Computed values

Crystal  Space group  Case  Method  Remark  Result
MgAg  Pm-3m  on the lattice of YAg  r2SCAN meta-GGA  doubtful  Poisson's ratio (Hill average) 0.134; transverse speed of sound in a polycrystal 1.594 km/s
Cs2WCl6 (cesium hexachlorotungstate(IV))  Fm-3m  on the lattice of Rb2WCl6  DFT (PBE)  -  Poisson's ratio (Hill average) 0.310; longitudinal speed of sound in a polycrystal 2.488 km/s; transverse speed of sound in a polycrystal 1.305 km/s; elastic Debye temperature 140.3 K